Calculated properties

| formula | symmetry | system | theory | density [g/cm³] | cohesive energy [eV per atom] | total density of states (TDOS) at E_F [per eV per atom] |
|---|---|---|---|---|---|---|
| hexagonal B₃₂BaMg₂₀ | P-6m2, no. 187 | without spin polarization | r²SCAN | 2.38 | 4.55 | 0.269 |